DFT results

[HSE06 on r2SCAN geometries] amorphous In₂O₃, O atom (bonded to 4 In; to 3 In without the defect; 3.81 Å from the defect) at interstitial H (charge -1; as a hydroxyl; nearest metals In at 2.6 Å, In at 2.7 Å, In at 2.9 Å, In at 3.2 Å and In at 3.2 Å) (remark: such values missed their lab check; a learned potential made the glass; metals trap two of the electrons, and in HSE06 such forms are almost never as stable as charge +1; includes a lasting rearrangement of the glass): ¹⁷O C_Q = 1.40 MHz
[r2SCAN] a-InZnO (In:Zn = 1:1), O atom (bonded to 2 In and 2 Zn; 2.88 Å from the defect) at interstitial H (charge -1; as H on metal; nearest metals In at 1.9 Å, Zn at 2.0 Å, In at 2.2 Å, In at 3.0 Å and In at 3.4 Å) (remark: such values missed their lab check; a learned potential made the glass; usually not the lowest form at this charge; includes a lasting rearrangement of the glass; the sign means little, as η is near 1): ¹⁷O C_Q = -3.17 MHz, EFG tensor asymmetry = 0.95
[HSE06 on r2SCAN geometries] a-InZnO (In:Zn = 1:2), O atom (bonded to 2 In and 2 Zn; 2.85 Å from the defect) at interstitial H (charge -1; as H on metal; nearest metals In at 1.9 Å, Zn at 2.0 Å, In at 2.2 Å, In at 3.2 Å and In at 3.2 Å) (remark: such values missed their lab check; a learned potential made the glass; usually not the lowest form at this charge): ¹⁷O C_Q = -2.57 MHz
[r2SCAN] amorphous Ga₂O₃, O atom (bonded to 3 Ga; 2.32 Å from the defect) at an O vacancy with one H 2.4 Å away (charge -1; as H on metal; the missing O was bonded to 4 Ga; the metals nearest to the vacant site are Ga at 1.2 Å, Ga at 1.5 Å, Ga at 3.2 Å, Ga at 3.4 Å and Ga at 3.4 Å) (remark: such values missed their lab check; a learned potential made the glass; metals trap two of the electrons): ¹⁷O C_Q = 2.42 MHz, EFG tensor asymmetry = 0.44
[r2SCAN] amorphous In-Ga oxide (In:Ga = 1:2), O atom (bonded to 2 In and 2 Ga; 2.79 Å from the defect) at interstitial H (charge +1; as a hydroxyl; nearest metals Ga at 2.3 Å, Ga at 2.5 Å, Ga at 2.6 Å, In at 2.8 Å and In at 2.9 Å) (remark: such values missed their lab check; a learned potential made the glass): ¹⁷O C_Q = -3.10 MHz, EFG tensor asymmetry = 0.82
[r2SCAN with semicore states] amorphous In-Ga-Zn oxide (In:Ga:Zn = 1:1:2), O atom (bonded to 1 In and 3 Zn at 2.01 to 2.13 Å), defect-free, quenched sample 7 (remark: such values missed their lab check; a learned potential made the glass): ¹⁷O C_Q = -1.85 MHz
[r2SCAN with semicore states] amorphous indium gallium zinc oxide with an atomic ratio of In:Ga:Zn = 5:1:6, O atom (bonded to 3 In and 1 Zn at 2.03 to 2.35 Å), quenched sample no. 7, free of defects (remark: such values missed their lab check; a learned potential made the glass): ¹⁷O C_Q = -3.28 MHz
[LAK on r2SCAN geometries] amorphous In-Ga-Zn oxide (In:Ga:Zn = 2:1:3), O atom (bonded to 1 In, 1 Ga and 2 Zn at 1.88 to 2.19 Å), defect-free, quenched sample 6 (remark: such values missed their lab check; a learned potential made the glass): ¹⁷O C_Q = -2.33 MHz
[r2SCAN] amorphous In-Ga-Zn oxide (In:Ga:Zn = 10:1:1), O atom (bonded to 2 In and 1 Zn; 3.08 Å from the defect) at an O vacancy holding two H (charge 0; as two H on metals; the missing O was bonded to 2 In and 1 Ga; nearest metals In at 1.8 Å, In at 2.1 Å, Ga at 2.9 Å, In at 3.2 Å and In at 3.5 Å) (remark: such values missed their lab check; a learned potential made the glass): ¹⁷O C_Q = 4.33 MHz, EFG tensor asymmetry = 0.39
[r2SCAN with semicore states] a-GaZnO (Ga:Zn = 5:1), O atom (bonded to 3 Ga at 1.86 to 1.90 Å), quenched sample no. 6, free of defects (remark: such values missed their lab check; a learned potential made the glass): ¹⁷O C_Q = 5.74 MHz
[LAK on r2SCAN geometries] amorphous indium gallium zinc oxide with an atomic ratio of In:Ga:Zn = 2:1:2, O atom (bonded to 2 In and 2 Zn at 1.96 to 2.25 Å), quenched sample no. 7, free of defects (remark: such values missed their lab check; a learned potential made the glass): ¹⁷O C_Q = 1.25 MHz
[HSE06 on r2SCAN geometries] amorphous In-Ga oxide (In:Ga = 1:1), O atom (bonded to 3 Ga; 3.03 Å from the defect) at an O vacancy (charge 0; the missing O was bonded to 3 Ga; nearest metals Ga at 1.5 Å, Ga at 1.6 Å, Ga at 2.4 Å, In at 3.4 Å and Ga at 3.4 Å) (remark: such values missed their lab check; a learned potential made the glass): ¹⁷O C_Q = 5.45 MHz
[r2SCAN with semicore states] amorphous indium gallium zinc oxide with an atomic ratio of In:Ga:Zn = 1:3:6, O atom (bonded to 1 In, 1 Ga and 1 Zn at 1.85 to 2.05 Å), quenched sample no. 6, free of defects (remark: such values missed their lab check; a learned potential made the glass): ¹⁷O C_Q = 5.21 MHz
[LAK on r2SCAN geometries] a-InGaZnO₄ obtained at a quenching rate of 270 K ps⁻¹, O atom (neighbours Ga at 1.84 Å (which has 4 O), Zn at 1.99 Å (4 O), Zn at 2.04 Å (4 O); 1.84 Å from the defect) at an O vacancy with one H 4.0 Å away (charge +1; as H on metal; the missing O was bonded to 1 In and 2 Zn; the metals nearest to the vacant site are Zn at 1.8 Å, In at 2.2 Å, Zn at 2.3 Å, In at 2.8 Å and Ga at 3.1 Å) (remark: such values missed their lab check; a learned potential made the glass; includes a lasting rearrangement of the glass; the sign means little, as η is near 1): ¹⁷O C_Q = 2.62 MHz, EFG tensor asymmetry = 0.91
[LAK on r2SCAN geometries] amorphous indium gallium zinc oxide with an atomic ratio of In:Ga:Zn = 3:2:1, O atom (bonded to 2 In and 1 Ga; 2.62 Å from the defect) at interstitial H (charge -1; as a hydroxyl; nearest metals In at 2.6 Å, In at 2.6 Å, Ga at 2.7 Å, In at 2.7 Å and Ga at 3.0 Å) (remark: such values missed their lab check; a learned potential made the glass; it may ionize in a larger cell; metals trap two of the electrons, and in HSE06 such forms are almost never as stable as charge +1): ¹⁷O C_Q = 5.35 MHz
[r2SCAN] amorphous In-Ga-Zn oxide (In:Ga:Zn = 2:1:1), O atom (bonded to 3 In and 1 Ga; 3.39 Å from the defect) at an O vacancy (charge 0; the missing O was bonded to 1 In and 2 Ga; nearest metals In at 1.6 Å, Ga at 1.7 Å, Ga at 2.2 Å, Zn at 3.4 Å and Zn at 3.5 Å) (remark: such values missed their lab check; a learned potential made the glass): ¹⁷O C_Q = 3.77 MHz, EFG tensor asymmetry = 0.88
[HSE06 on r2SCAN geometries] a-GaZnO (Ga:Zn = 2:1), O atom (bonded to 1 Ga and 2 Zn; 3.19 Å from the defect) at an O vacancy (charge 0; the missing O was bonded to 3 Ga; nearest metals Ga at 1.3 Å, Ga at 1.8 Å, Ga at 2.9 Å, Zn at 3.4 Å and Ga at 3.5 Å) (remark: such values missed their lab check; a learned potential made the glass; includes a lasting rearrangement of the glass): ¹⁷O C_Q = 4.12 MHz
[r2SCAN with semicore states] amorphous In-Ga oxide (In:Ga = 3:1), O atom (bonded to 3 In at 2.10 to 2.17 Å), defect-free, quenched sample 7 (remark: such values missed their lab check; a learned potential made the glass): ¹⁷O C_Q = 4.87 MHz
[LAK on r2SCAN geometries] amorphous In-Ga-Zn oxide (In:Ga:Zn = 1:3:2), O atom (bonded to 2 Ga and 1 Zn; to 1 In, 2 Ga and 1 Zn without the defect; 3.66 Å from the defect) at an O vacancy holding one H (charge -1; as H on metal; the missing O was bonded to 2 In, 1 Ga and 1 Zn; nearest metals Ga at 2.1 Å, In at 2.2 Å, Zn at 2.2 Å, In at 2.4 Å and Zn at 3.2 Å) (remark: such values missed their lab check; a learned potential made the glass; it may ionize in a larger cell; metals trap two of the electrons, and in HSE06 such forms are almost never as stable as charge +1): ¹⁷O C_Q = 4.10 MHz
[LAK on r2SCAN geometries] amorphous indium gallium zinc oxide with an atomic ratio of In:Ga:Zn = 5:1:3, O atom (bonded to 3 In and 1 Zn; to 3 In without the defect; 2.96 Å from the defect) at an O vacancy holding one H (charge -1; as H on metal; the missing O was bonded to 2 In and 2 Zn; nearest metals In at 1.7 Å, In at 2.0 Å, Zn at 2.3 Å, Zn at 2.9 Å and Ga at 3.6 Å) (remark: such values missed their lab check; a learned potential made the glass; it may ionize in a larger cell; metals trap two of the electrons, and in HSE06 such forms are almost never as stable as charge +1): ¹⁷O C_Q = 2.69 MHz
[r2SCAN] a-InGaO (In:Ga = 2:1), O atom (bonded to 1 In and 2 Ga; 2.52 Å from the defect) at an O vacancy holding two H (charge +2; as one H on metal and a hydroxyl; the missing O was bonded to 1 In and 2 Ga; nearest metals Ga at 2.0 Å, Ga at 2.1 Å, In at 2.4 Å, In at 3.0 Å and Ga at 3.7 Å) (remark: such values missed their lab check; a learned potential made the glass): ¹⁷O C_Q = 5.08 MHz, EFG tensor asymmetry = 0.05
[LAK on r2SCAN geometries] amorphous indium gallium zinc oxide with an atomic ratio of In:Ga:Zn = 3:1:1, O atom (bonded to 2 In, 1 Ga and 1 Zn; 3.91 Å from the defect) at interstitial H (charge -1; as H on metal; nearest metals In at 1.8 Å, In at 2.3 Å, In at 2.7 Å, In at 3.0 Å and Ga at 3.2 Å) (remark: such values missed their lab check; a learned potential made the glass; usually not the lowest form at this charge): ¹⁷O C_Q = 2.86 MHz
[LAK on r2SCAN geometries] amorphous indium gallium zinc oxide with an atomic ratio of In:Ga:Zn = 1:2:1, O atom (neighbours Ga at 1.81 Å (which has 4 O), Zn at 1.83 Å (3 O), Zn at 1.96 Å (4 O); 2.87 Å from the defect) at an O vacancy (charge +2; the missing O was bonded to 1 In, 1 Ga and 1 Zn; nearest metals Zn at 2.4 Å, Ga at 2.8 Å, In at 2.9 Å, Ga at 3.1 Å and Ga at 3.2 Å) (remark: such values missed their lab check; a learned potential made the glass): ¹⁷O C_Q = 5.36 MHz, EFG tensor asymmetry = 0.27
[LAK on r2SCAN geometries] a-InGaO (In:Ga = 1:5), O atom (bonded to 3 Ga at 1.88 to 2.08 Å), quenched sample no. 5, free of defects (remark: such values missed their lab check; a learned potential made the glass): ¹⁷O C_Q = 4.08 MHz